Computed values

Formula & Space group & System & Theory & Remark & Result \\
\hline
RhSi & Pnma, orthorhombic & iodine interstitial, another low site, I takes a site of Si and pushes that atom out, I next to 6 Rh and 3 Si, host Si displaced off the lattice sites, 0.10 Å from the nearest ideal Si site & PBEsol on rescaled r²SCAN geometries & not checked against measurements; the lowest interstitial has a host atom off its site, which may take a high barrier to reach; the small cell strains the interstitial, raising its energy & energy relative to the most stable r2SCAN site (I with 6 Rh and 4 Si neighbors, host Si displaced off the lattice sites) excluding zero-point energy 0.04 eV \\
IrSi & Pnma, orthorhombic & iodine interstitial, another low site, I takes a site of Si and pushes that atom out, I next to 6 Ir and 3 Si, host Si displaced off the lattice sites, 0.13 Å from the nearest ideal Si site & RPBE on rescaled r²SCAN geometries & not checked against measurements; the lowest interstitial has a host atom off its site, which may take a high barrier to reach; the small cell strains the interstitial, raising its energy & energy relative to the most stable r2SCAN site (I with 6 Ir and 3 Si neighbors, host Si displaced off the lattice sites) excluding zero-point energy 0.08 eV \\